First-principles data

formula, symmetry, system, functional, remark, result
gaseous TaCl2I, -, name: dichloroiodotantalum, binary-encounter-Bethe (BEB) theory on G0W0 levels//ωB97X-D3(BJ), not checked against measurements; a ground state's spin is unsure, total electron-impact ionization cross section at 8 eV 0.0716 Å²; total electron-impact ionization cross section at 10 eV 0.460 Å²; total electron-impact ionization cross section at 12 eV 1.57 Å²; total electron-impact ionization cross section at 15 eV 4.39 Å²; total electron-impact ionization cross section at 20 eV 8.83 Å²; total electron-impact ionization cross section at 30 eV 14.0 Å²
SiH3F* dissociation to SiH3* + F* over Si-terminated HfSi(210) (lattice constants b < c < a), -, -, r2SCAN+rVV10//rev-vdW-DF2, the same calculation in rev-vdW-DF2 missed its lab check, activation barrier from the adsorbed reactant 0.63 eV; energy of the transition state relative to the gas-phase reactant -0.91 eV
Pt2Si, I4/mmm, "free-standing 1.83 nm thick (112) film, 9 atomic layers, 300 K, current along [11-1]", PBEsol + non-self-consistent spin-orbit coupling on rescaled r2SCAN geometries, not checked against measurements, ballistic conductance per width (Fermi level shifted by -0.2 eV) 10.5 G₀/nm; ballistic conductance per width (Fermi level shifted by -0.1 eV) 11.4 G₀/nm; ballistic conductance per width (Fermi level shifted by +0.1 eV) 11.9 G₀/nm; ballistic conductance per width (Fermi level shifted by +0.2 eV) 11.6 G₀/nm
"Zn-doped AlP (F-43m, 7.6×10²⁰ cm⁻³, 3.12% of Al sites substituted)", -, "periodic array of neutral dopants, at the undoped r2SCAN lattice, no spin-orbit coupling", TASK on r2SCAN geometries, the same calculation in HSE06 missed its lab check, optical effective mass of the holes 0.648 m_e; unscreened plasma energy 1.27 eV
N migration toward the interior of iridium at its stepped (211) surface, -, "the most weakly bound atom of an adsorbed layer of 5.5 N atoms/nm² (4 per cell), with the others left on the surface, from its most stable site up to 2.15 Å deep to that 2.15 to 4.3 Å deep", BEEF-vdW on rescaled rev-vdW-DF2 geometries, not checked against measurements, overall barrier (without zero-point energy) 2.38 eV
amorphous In-Ga-Zn oxide (In:Ga:Zn = 2:1:3), -, "O atom (bonded to 2 In and 2 Zn; 3.72 Å from the defect) at an O vacancy holding one H (charge -1; as H on metal; the missing O was bonded to 1 In and 3 Zn; nearest metals Zn at 2.0 Å, Zn at 2.2 Å, In at 2.2 Å, Zn at 2.4 Å and Zn at 3.2 Å)", r2SCAN meta-GGA, "not checked against measurements; a learned potential made the glass; it may ionize in a larger cell; metals trap two of the electrons, and in HSE06 such forms are almost never as stable as charge +1; without the cell's charged background, about 0.2 eV higher per unit of positive charge; with the core hole its sign may differ", initial-state O 1s binding-energy shift (relative to its element's mean in the defect-free film) -0.09 eV; initial-state O 1s binding-energy shift (relative to the same atom without the defect) -0.25 eV
a single Sn adatom on Ru(10-10), -, -, DFT (PBEsol), -, distance to the nearest Ru atom (at its lowest site) 2.72 Å; height above the clean surface's outermost atom (at its lowest site) 1.72 Å; Bader charge (at its lowest site) 0.33 e; magnitude of its Hirshfeld spin moment (at its lowest site) 0.00 μB
amorphous Ga-Zn oxide (Ga:Zn = 1:5), -, "Zn atom (bonded to 4 O at 1.84 to 2.46 Å), defect-free, quenched sample 4", r2SCAN meta-GGA, such values missed their lab check; a learned potential made the glass, quadrupole coupling C_Q of ⁶⁷Zn 47.1 MHz; field-gradient asymmetry η 0.47
cubic gallium antimonide (GaSb), "F-43m, No. 216", "substitutional Ge on the Sb site at the Sb-core 90° Shockley partial, Burgers vector 1/6⟨112⟩, line along ⟨110⟩, glide plane (111), core structure: glide set, with the double-period reconstruction, one defect per 17.3 Å of line", r2SCAN meta-GGA, -, "distance from Ge to its nearest atom (at the core, charge -1) 2.44 Å; Löwdin charge of Ge (at the core, charge -1) -0.06 e; distance of its best site from the core's centre (charge -1) 1.3 Å; excess Voronoi volume of its best site in the clean core (charge -1) 5.1 %"
a-In-Zn-O (cation ratio In:Zn = 2:1), -, "12 O atoms (those within 4 Å of the defect) at an O vacancy (charge 0; the missing O was bonded to 4 In; nearest metals In at 1.4 Å, In at 2.0 Å, In at 2.4 Å, In at 2.8 Å and Zn at 3.7 Å)", r2SCAN meta-GGA, not checked against measurements; a learned potential made the glass, mean initial-state O 1s binding-energy shift (relative to the same atoms without the defect) 0.13 eV
decomposition of IrCl(CO)3* to Ir(CO)3* + Cl* over Al/Ir-terminated IrAl(110) in the presence of coadsorbed CH3 (5.9 nm⁻²), -, 1.02 nm² cell, harmonic transition-state theory on RPBE//rev-vdW-DF2, "the saddle has no imaginary mode on a rigid slab; may be too fast, as any rise to the separated fragments isn't counted", "log10 of the forward rate constant in s⁻¹ (200 °C) 7.4; log10 of the forward rate constant in s⁻¹ (300 °C) 8.3; log10 of the forward rate constant in s⁻¹ (400 °C) 9.0; log10 of the reaction probability per collision from the gas (300 °C, if the layer doesn't block it) -9.2"
the reactant complex of the gas-phase protolysis TaH3Cp2 + CH3C(O)OH → TaH2(CH3C(O)O)Cp2 + H2, -, singlet, ωB97X-D3(BJ), -, H-H distance (bond that the reaction forms) 1.55 Å; H-H Mayer bond order (bond that the reaction forms) 0.10
zircon-type HfSiO4, -, "P-Ti pair (P_Si–Ti_Hf), charge 0, spin 1/2, about C2v symmetry, nucleus: Ti with 8 O at 2.08 to 2.63 Å, part of the defect and with the most spin", PBEsol on HSE06 geometries, "transition-metal guests' couplings missed their lab check; much of the isotropic part may be the PAW potential's error; the orbital term is left out, and may be large", isotropic ⁴⁷Ti hyperfine coupling a 40.4 MHz
amorphous HfO2 with 6.7 OH per nm², -, "reaction O-Hf(C5H5)(NMe2)2* + H2O → O-Hf(C5H5)(NMe2)(OH)* + HNMe2 (co-reactant's ligand exchange; following O-H* + HfCp(NMe2)3 → O-Hf(C5H5)(NMe2)2* + HNMe2; the grafted Hf is bonded to one O and one OH of the surface), 1.19 nm² cell", transition-state theory on RPBE//r2SCAN+rVV10, r2SCAN+rVV10 missed its lab check on barriers; a higher saddle may lie on the way; one patch of a glass that a learned potential made; the barrier may be largely the molecule's release from another site, "log10 of the rate of crossing the barrier in s⁻¹ (from the gas at 1 Torr, per free site, 100 °C) -0.5; log10 of the rate of crossing the barrier in s⁻¹ (from the gas at 1 Torr, per free site, 200 °C) 0.1; log10 of the rate of crossing the barrier in s⁻¹ (from the gas at 1 Torr, per free site, 300 °C) 0.5; log10 of the rate of crossing the barrier in s⁻¹ (from the gas at 1 Torr, per free site, 400 °C) 0.8; log10 of the rate constant of crossing the barrier in s⁻¹ (from the adsorbed state, 100 °C) 7.2; log10 of the rate constant of crossing the barrier in s⁻¹ (from the adsorbed state, 200 °C) 8.3"
Sr/Ta co-doped orthorhombic Pbcn HfO2 with 3.12% Sr and 6.25% Ta on the cation sites, -, "stress-free, one quasi-random Hf29Ta2SrO64 cell", DFT (PBEsol), not checked against measurements, shortest edge of the pseudocubic cell 4.916 Å; middle edge of the pseudocubic cell 5.203 Å; longest edge of the pseudocubic cell 5.717 Å
"elementary step *SiHCl → *SiCl + *H on the Si/Ti-terminated (131) facet of TiSi2 (C54 structure, a < b < c)", -, -, optB88-vdW//rev-vdW-DF2, the same calculation in rev-vdW-DF2 missed its lab check; further bonds break past the saddle, activation barrier from the adsorbed reactant 0.38 eV